{"formula": "LaCaSi2", "case": "(001) slab, about 13 Å thick (on the ordered crystal's own axes), with Ga for the outermost Si", "xc": "HSE06", "WF [eV]": 4.14}
{"formula": "Fe12CoNiPt2", "sg": "I4/mmm", "xc": "PET-OMat-S (machine-learned potential)", "E_f [eV atom⁻¹]": -0.04}